Ir2YB2C in No. 139 / PET-OMat-S (machine-learned potential) / heat of formation: -0.6 eV per atom
AlAg2BSe4 in No. 82 / r²SCAN / heat of formation: -0.4 eV per atom
Sn3SbO4F3 in No. 146 / vdW-DF2 / heat of formation: -1.9 eV per atom
InZn2Sb2 in No. 164 / HSE06 / heat of formation: -0.1 eV per atom
PbInNaO4 in No. 82 / GGA-PBEsol / heat of formation: -1.1 eV per atom
Zn3HgCd3Se7 in No. 160 / GGA-PBEsol / heat of formation: -0.5 eV per atom
Sc2Ga2AlN5 in R3m / GGA-PBEsol / heat of formation: -1.1 eV per atom
Ni2PtY3 in No. 123 / r²SCAN / heat of formation: -0.6 eV per atom
Be3Ba3AsP2H3 in No. 146 / GGA-PBEsol / heat of formation: -0.7 eV per atom
TaNbWCu3 in Pm / HSE06 (remark: doubtful: it includes the strain energy of another functional's geometry) / heat of formation: 0.3 eV per atom
SrBa4Te5 in No. 166 / LDA (remark: doubtful: it includes the strain energy of another functional's geometry) / heat of formation: -1.9 eV per atom
NiAg2 in I4/mmm / r²SCAN / heat of formation: 0.2 eV per atom
RhAgSe2 in No. 160 / rSCAN (remark: doubtful: it includes the strain energy of another functional's geometry) / heat of formation: -0.3 eV per atom
LaNa2CsI6 in No. 146 / AM05 (remark: doubtful: it includes the strain energy of another functional's geometry) / heat of formation: -1.5 eV per atom
Mo2Si in No. 139 / PET-MAD-S 1.6 (machine-learned potential) / heat of formation: -0.2 eV per atom
TiPbSe3 in No. 2 / AM05 (remark: doubtful: it includes the strain energy of another functional's geometry) / heat of formation: -0.8 eV per atom
ZnAl2Ba3 in No. 123 / GGA-PBEsol / heat of formation: -0.1 eV per atom
Ba4SnGeSeS7 in P1 / r²SCAN / heat of formation: -1.7 eV per atom
YSc5N6 in No. 10 / r²SCAN / heat of formation: -2.1 eV per atom
Ca2SbH in No. 129 / LDA / heat of formation: -1.0 eV per atom
Cu4As in No. 87 / PET-OMAD-S (machine-learned potential) / heat of formation: 0.0 eV per atom
ZrLi2K2Se4 in No. 21 / r²SCAN / heat of formation: -1.5 eV per atom
TiWNb2Si4 in No. 25 / BEEF-vdW / heat of formation: -0.3 eV per atom
In3Ag2 in No. 164 / r²SCAN / heat of formation: 0.0 eV per atom